Formula & Symmetry & System & Method & Remark & Result \\
\hline
gaseous Zn(SH) & - & name: (sulfanyl)zinc & binary-encounter-Bethe (BEB) theory on G0W0 levels//ωB97X-D3(BJ) & not checked against measurements & total electron-impact ionization cross section at 10 eV 0.353 Å²; total electron-impact ionization cross section at 12 eV 1.09 Å²; total electron-impact ionization cross section at 15 eV 2.35 Å²; total electron-impact ionization cross section at 20 eV 4.11 Å²; total electron-impact ionization cross section at 30 eV 6.33 Å²; total electron-impact ionization cross section at 50 eV 7.80 Å² \\
wet-etch step in which HF and H3O⁺ in water jointly break the In-O bond of the In2O3 cluster model InCl2(H2O)-OIn(OH)2(H2O) & - & 3 extra explicit H2O, [preassociated etchant] = 1 M, via initial coordination of the entering group to the metal & ωB97M-V/SMD//B3LYP-D4 & this method missed its lab check; the metal has fewer neighbors than in many solids, so may react far more easily than its film; the metal may hold too few waters; ωB97M-V's barriers on metals are below measured ones; forms with a further bridge, which can be much lower, were left out & Gibbs energy barrier at 25 °C (largest rise from the reactants or any minimum reached first) 46.1 kJ/mol; log10 of the Eyring rate per bond in s⁻¹ (25 °C, 1 mol/L of preassociated etchant) 4.7 \\
amorphous In-Ga-Zn oxide (In:Ga:Zn = 3:2:1) & - & O atom (bonded to 1 In and 2 Ga; 2.99 Å from the defect) at an O vacancy holding one H (charge +1; as H on metal; the missing O was bonded to 1 In, 1 Ga and 1 Zn; nearest metals Ga at 1.8 Å, Zn at 1.9 Å, In at 2.3 Å, Ga at 3.2 Å and Ga at 3.5 Å) & r2SCAN & such values missed their lab check; a learned potential made the glass; the sign means little, as η is near 1 & quadrupole coupling C_Q of ¹⁷O 4.39 MHz; field-gradient asymmetry η 0.93 \\
amorphous oxide of In and Zn in the atomic ratio 2:1 & - & O atom (bonded to 3 In and 1 Zn; 2.87 Å from the defect) at an O vacancy holding one H (charge +1; as H on metal; the missing O was bonded to 3 In and 1 Zn; nearest metals In at 2.3 Å, In at 2.4 Å, In at 2.4 Å, Zn at 2.7 Å and In at 2.9 Å) & r2SCAN & not checked against measurements; a learned potential made the glass; the structure isn't a minimum in HSE06; includes a lasting rearrangement of the glass; without the cell's charged background, about 0.2 eV higher per unit of positive charge; with the core hole its sign may differ & initial-state O 1s binding-energy shift (relative to its element's mean in the defect-free film) -0.32 eV; initial-state O 1s binding-energy shift (relative to the same atom without the defect) -0.07 eV \\
vitreous TiO2 & - & one triplet O2 molecule, deepest energy well in a single cell, centered 1.81 Å from the closest atom of the undisturbed matrix, with a closest O–O contact of 2.44 Å & r2SCAN on r2SCAN+rVV10 geometries & not checked against measurements; a learned potential made the glass; bonds of the glass change; the search can miss sites where the gas takes an electron or reacts & solution energy (from the free gas, negative if bound) 0.84 eV \\
short-circuited TiN(111)/Hf0.5Zr0.5O2(001)/TiN(111) capacitor with a polar Pca2_1 film and Ti-terminated electrodes & - & 8 cation planes, ordered alloy model, TiN in the rock-salt structure strained to fit the film, abrupt interfaces with a single polar domain, P counted from cubic fluorite, top-interface first electrode plane with its metal swapped for Ta, polarized away from the top interface & LDA on r2SCAN+rVV10 geometries & not checked against measurements; the film became distorted at an interface; the reference film became distorted at an interface & shift of the top interface's electron barrier from the unmodified interface's 0.03 eV \\
amorphous GeO2 with one added Zn atom & - & ground-state site in each structural model, averaged over models & PBEsol on r2SCAN geometries & not checked against measurements; a learned potential made the glass & transition level above valence band (+2/0) 1.87 eV \\
amorphous ZrO2 with one added Y atom & - & q = +3, average of the lowest-energy sites of the cells & r2SCAN & a learned potential made the glass & Bader charge of Y 2.25 e; net spin moment 0.0 μB \\
MoC (molybdenum monocarbide) & P-6m2 & vacancy-mediated potassium diffusion, substituting for Mo, as a complex with a vacant Mo site & PBEsol on r2SCAN geometries & not checked against measurements; the host rearranges differently round the pair and the lone vacancy & solute-vacancy binding energy (positive if they attract) 3.30 eV \\
Rh-site Cl at the [1-10] symmetric tilt Σ3 (112) grain boundary in CsCl-type RhAl & - & 1 solute atom per 0.87 nm² & RPBE & not checked against measurements & segregation energy from a substitutional site in bulk RhAl (negative if bound) (most stable site) -1.25 eV \\
α-gallium nitride & - & nickel in an interstitial position, charge 0, atom: N with 1 Ni at 1.87 Å and 3 Ga at 1.88 to 1.96 Å, 1.9 Å from the defect & HSE06 ΔSCF on r2SCAN geometries & such values missed their lab check & core-level N 1s binding-energy shift (relative to the perfect crystal) -0.50 eV \\
beta-gallium oxide & - & gold dopant on a gallium site, charge +1, spin 1/2, on the Ga site with 6 O at a mean 2.00 Å, about C1 symmetry, nucleus: O with 2 Ga at 1.84 to 1.93 Å and 1 Au at 2.18 Å, 2.18 Å from the atom with the most spin & r2SCAN on HSE06 geometries & - & quadrupole coupling eQVzz/h of ¹⁷O 6.26 MHz; net spin on the atom (in its Voronoi cell) 0.273 electrons \\
isolated W adatom at a close-packed step edge of Pt(100) & - & - & transition-state theory on PBEsol with r2SCAN+rVV10's prefactor & the same calculation in r2SCAN+rVV10 missed its lab check on barriers; the adatom is metastable, as it's lower once it enters or rearranges the surface & rate per path of descending the step by a hop (25 °C) 5.4e-28 s⁻¹; rate per path of descending the step by a hop (100 °C) 5.4e-20 s⁻¹; rate per path of descending the step by a hop (250 °C) 7.1e-11 s⁻¹; rate per path of descending the step by a hop (400 °C) 8.1e-06 s⁻¹ \\
bare cubic TaN(100), distorted & - & F atom (bonded to Ta of the surface) of adsorbed atomic F, coverage 0.65 per nm² & r2SCAN+rVV10 & the thin slab distorts; the surface is metastable, as it has a lower form & bond length F-Ta (to the surface) 1.91 Å; height above the adsorbate-free surface's top heavy atom 1.4 Å \\
wurtzite CdS & P63mc & interstitial Mn & r2SCAN+rVV10 with HSE06 band edges & a lower state may be missing; a further charge may be stable & highest stable charge 2 e; lowest stable charge 0.00 e \\
SiO2 on Si(110) & - & Si atom (bonded to 1 B at 2.07 Å and 3 Si at 2.36 to 2.40 Å; bonded to the added B; 0.8 Å into the Si from the interface) at a Si dangling bond (backed by two O and one Si) with B in place of the Si (charge 0; 1.0 Å into the amorphous SiO2 from the interface) in a stack & r2SCAN ΔSCF on HSE06 geometries & atoms' shifts narrowly missed their lab check; one small model of the interface; the frozen core made Si's shifts 12% too large in test molecules & core-level Si 2p binding-energy shift (relative to the mean line inside the Si without the defect) -0.13 eV \\